| Crystal | Space group | Method | Result |
|---|---|---|---|
| Ta-Nb-Mn compound TaNbMn<sub>2</sub> | No. 123 | r2SCAN | ΔE<sub>hull</sub> 33 meV per atom |
| F7 O1 V2 | No. 8 | r²SCAN+U+rVV10 | ΔE<sub>hull</sub> 74 meV per atom |
| Cl7 K1 Mo2 O2 | No. 15 | r²SCAN+U+rVV10 | ΔE<sub>hull</sub> 7 meV per atom |
| Cr-Rh-Sn compound Cr<sub>5</sub>Rh<sub>6</sub>Sn | No. 71 | r2SCAN | ΔE<sub>hull</sub> 29 meV per atom |
| dysprosium iron telluride Dy<sub>6</sub>FeTe<sub>2</sub> | No. 189 | r²SCAN+rVV10 | ΔE<sub>hull</sub> 3 meV per atom |
| BaIn11Ga | C2/m | r2SCAN | ΔE<sub>hull</sub> 69 meV per atom |
| P1 S2 Sr4 | No. 63 | r²SCAN+rVV10 | ΔE<sub>hull</sub> 80 meV per atom; cohesive energy (E<sub>coh</sub>) 4.30 eV atom⁻¹ |
| Sc-Bi compound Sc<sub>4</sub>Bi<sub>3</sub> | No. 220 | r²SCAN+rVV10 | ΔE<sub>hull</sub> 17 meV per atom |